AuEuSn<sub>2</sub> in Cmcm by PBE+U -> maximum local spin moment 6.750 μ_B